Computed values

Within r²SCAN+rVV10 shifted to the HSE06 gap, BaNa₂Br₄ (Cmcm, orthorhombic) is found to have a threshold energy for direct absorption of 1 per micrometer of 5.63 eV, a calculated energy difference ΔE (absorption onset minus band gap) of 0.38 eV, a threshold energy for direct absorption of 10 per micrometer of 6.10 eV, an absorption coefficient at 589 nm from direct transitions of 0.00 per μm and a maximum theoretical PV efficiency for a 0.5-micrometer-thick absorber (direct absorption only) of 0.0 %.

Rh₃S₈ (R-3, rhombohedral) was studied in r²SCAN, where its elastic constant C11 equals 188 GPa, its elastic constant C12 equals 66.8 GPa, its elastic constant C13 equals 72.5 GPa, its elastic constant C33 equals 169 GPa, its elastic constant C44 equals 81.0 GPa and its elastic constant C14 equals 16.0 GPa.

Within r²SCAN+rVV10, cubic K2SnBr6 (Fm-3m) is found to have a principal EFG component Vzz at the K site of 0.00 ×10²¹ V/m², a principal EFG component Vzz at the Sn site of 0.00 ×10²¹ V/m², a principal EFG component Vzz at the Br site of 34.7 ×10²¹ V/m², a quadrupole asymmetry parameter for bromine of 0.00, a magnitude of the Br quadrupole coupling constant of 259 MHz and a frequency of the uppermost Br NQR line of 129 MHz.

C₁₀H₁₀N₈O₆S (C2/c, monoclinic) was studied in r²SCAN+rVV10, where its mean atomic volume equals 9.2 Å³ per atom.

Within r²SCAN, GaNi₉Cr₂ (P4/mmm, tetragonal) is found to have a real permittivity ε′ at 633 nm of -14 and an imaginary permittivity ε″ at 633 nm of 34.

C₈H₆ClNO₄ (P-1, triclinic) was studied in r²SCAN + spin-orbit coupling, where its SOC-induced valence-band spin splitting equals 0.00 meV, its linear spin-splitting coefficient for holes equals 0.00 eV Å, its CB spin splitting equals 0.00 meV and its coefficient α of the linear-in-k spin splitting in the conduction band equals 0.00 eV Å.

Within r²SCAN, Ti2TaPtN (P4/mmm) is found to have a ΔHf of -1.15 eV per atom.

Within r²SCAN, KLiPuS3 (Cmcm) is found to have a principal EFG component Vzz at the K site of 0.41 ×10²¹ V/m², a quadrupole asymmetry parameter for potassium of 0.55, a magnitude of the K quadrupole coupling constant of 0.597 MHz, a frequency of the uppermost K NQR line of 0.313 MHz, a principal EFG component Vzz at the Li site of -0.054 ×10²¹ V/m² and a quadrupole asymmetry parameter for lithium of 0.83.